## VTe4, Sn_V in a sheet, substituted fraction x = 1/4
DFT (LDA) results
remark: doubtful: the moment doesn't fit the electron count, so bands are partly filled on this k-mesh
total magnetic moment per cell: 2.604 Bohr magnetons
highest spin moment of any atom: 1.897 Bohr magnetons

## hexagonal HfZrCS (P-6m2), F_C, substituted fraction x = 1/8
hybrid DFT (HSE06) results
mean density of states in a window of roughly ±0.4 eV centred on EF: 0.230 states/eV per atom